{"formula": "Ti7As2S2", "sg": "Imm2", "case": "O_S, 1 in 6", "xc": "r2SCAN", "a [Å]": 3.320, "b-axis length [Å]": 12.93, "unit cell dimension c [Å]": 7.732, "average distance from the dopant site to its 8 nearest neighbors [Å]": 2.446, "atomic volume change ΔΩ/Ω0 [%]": -1.491}
{"formula": "FeSrO2Cl", "sg": "C2/m", "xc": "HSE06", "remark": "not the ground state", "a [Å]": 10.09, "b-axis length [Å]": 3.923, "unit cell dimension c [Å]": 9.423, "D_calc [g/cm³]": 3.859, "mean nearest-neighbour (NN) spacing [Å]": 2.226, "β (conventional cell) [deg]": 103.2}
{"formula": "GaY4AsS2", "sg": "P2/m", "case": "P_S (site 2 of 2), 1 in 8", "xc": "r2SCAN", "a [Å]": 7.066, "b-axis length [Å]": 3.974, "unit cell dimension c [Å]": 7.041, "average distance from the dopant site to its 6 nearest neighbors [Å]": 2.823, "atomic volume change ΔΩ/Ω0 [%]": 0.278}
{"formula": "CoLaSi3", "sg": "I4mm", "xc": "r2SCAN", "a [Å]": 4.166, "unit cell dimension c [Å]": 9.634}